First-principles data

LuFe$_{4}$Al$_{8}$ in I4/mmm, neutral missing Al atom (12-fold site), 26-atom host supercell, chemical potentials taken from the elemental phases
functional: optB88-vdW
remark: doubtful: it includes the strain energy of another functional's geometry
formation energy E$_{f}$: 2.3 eV

W2VReS8 in Pmm2, neutral S interstitial, 24-atom cell, from the pure elements
functional: rVV10
remark: doubtful: the cells may differ in a second way, such as a distortion that only some of them made, so their differences needn't come from the stated change
formation energy E$_{f}$: 2.5 eV

YAg in Pm-3m, neutral missing Y atom, supercell of 32 atoms, under silver-rich conditions
functional: PET-MAD-S 1.6 (machine-learned potential)
formation energy E$_{f}$: 1.3 eV

Cu$_{7}$Al in Fm-3m, neutral antisite Al on the Cu sublattice (next to 2 Al and 10 Cu), supercell of 32 atoms, under copper-rich conditions
functional: PET-OMat-S (machine-learned potential)
formation energy E$_{f}$: 0.4 eV

SrZnOTe in P63mc, neutral Sr vacancy, 32-atom cell, from the pure elements
functional: PBEsol
formation energy E$_{f}$: 6.8 eV

LaIrSbO in P4/nmm, neutral antisite Sb on the Ir sublattice, 32-atom host supercell, chemical potentials taken from the elemental phases
functional: LDA
remark: doubtful: it includes the strain energy of another functional's geometry
formation energy E$_{f}$: 1.5 eV

Mg$_{2}$CdZn$_{4}$O$_{7}$ in R3m, neutral antisite Mg on the Zn sublattice (site 1 of 4), 42-atom host supercell, chemical potentials taken from the elemental phases
functional: MACE-MPA-0 (machine-learned potential)
formation energy E$_{f}$: -2.5 eV

W$_{2}$Mo in Cmmm, neutral missing W atom (next to 4 Mo and 4 W), supercell of 24 atoms, under tungsten-rich conditions
functional: HSE06
remark: doubtful: it includes the strain energy of another functional's geometry
formation energy E$_{f}$: 4.3 eV

Hf$_{2}$TiTe$_{6}$ in P-3m1, neutral missing Ti atom, 36-atom host supercell, chemical potentials taken from the elemental phases
functional: HSE06+D3(BJ)
remark: doubtful: it includes the strain energy of another functional's geometry
formation energy E$_{f}$: 4.2 eV

TiMo$_{7}$ in P4/mmm, neutral antisite Ti on the Mo sublattice (site 4 of 4), supercell of 32 atoms, under molybdenum-rich conditions
functional: r²SCAN+SOC
remark: doubtful: it includes the strain energy of another functional's geometry
formation energy E$_{f}$: 0.5 eV

InAl$_{4}$P$_{4}$As in R3m, neutral missing As atom, 40-atom host supercell, chemical potentials taken from the elemental phases
functional: HSE06
remark: doubtful: it includes the strain energy of another functional's geometry
formation energy E$_{f}$: 4.4 eV

ZnCd3Se4 in P-43m, neutral Zn-on-Cd antisite, 32-atom cell, from the pure elements
functional: r2SCAN
formation energy E$_{f}$: -0.1 eV